Computed values

r2SCAN predicts that Mn3 Ni5 Sn4(0001) surface (No. 164) has a specific surface energy of 0.9 J/m2.